First-principles data

GFN1-xTB (tight binding) predicts that WMo3Se8 [P-6m2] (remark: doubtful: it relaxed to a cell whose proportions differ from the given one's by over 8%) has a m_h* (harmonic average over directions) of 0.814 m0.
GLLB-SC gives CdZn3Se4 [Pmm2] a m_h* (harmonic average over directions) of 0.258 m0.
DFT-PBE predicts that LiBiHf2O6 [C2/m] has a m_h* (harmonic average over directions) of 2.132 m0.
DFT-PBE predicts that GeSi2N4 [R3m] (-1.2% uniaxial strain along [1-100]) (remark: doubtful) has a m_h* (harmonic average over directions) of 0.843 m0.